Computed values

We ran DFT-PBEsol on Co8N (Fm-3m) and found that its electronic density of states near the Fermi level (within about 0.4 eV) is 1.084 states/eV per atom, its spin polarisation near the Fermi level is -50.21 % and its maximum local spin moment is 1.910 μ_B. We ran DFT-r2SCAN on CaSiN2 (I-42d) and found that its lattice parameter a is 5.230 Å and its lattice parameter c is 7.008 Å. We ran MGGAC on the (100) facet of MnPdNiGa (I-4m2, tetragonal) (slab thickness = 9.5 Å) and found that its magnetization M is 1.19 μ_B/atom. When ZrNb3CN3 (P3m1, trigonal) is calculated with DFT-PBEsol, the single-crystal elastic constant C33 is 601.6 GPa, the single-crystal elastic constant C44 is 137.1 GPa, the Hill-averaged Poisson ratio is 0.274, the longitudinal wave speed c_L in a polycrystal is 8.110 km s⁻¹, the v_t (polycrystal) is 4.522 km s⁻¹ and the elastic Debye temperature θ_D is 676.7 K.